Simulation summary

Within r2SCAN meta-GGA, Ga$_\text{P}$ (q = 0) (next to 2 Ga and 2 In) in orthorhombic In$_{5}$GaP$_{2}$Sb$_{4}$ in Pmm2 (periodic cell with 24 atoms) is found to have a mean outward shift of the defect site's first shell of neighbours of 0.047 Å and a largest shift of a host atom of 0.083 Å.

Within PET-MAD-S 1.6 (machine-learned potential), rhombohedral CaRuGa$_{2}$ (11$\bar{2}$0) in R$\bar{3}$m (thickness t = 8.4 Å) is found to have a surface energy of 1.32 J/m².

cubic HfFe$_{2}$Ge (110) in Fm$\bar{3}$m (thickness t = 8.4 Å) was studied in DFT (PBEsol), where its net moment equals 0.16 μB per atom.

Within MACE-MPA-0 (machine-learned potential), monoclinic Hf$_{2}$VTa$_{2}$C$_{5}$ in Cm is found to have a volume of 11.2 Å³ per atom.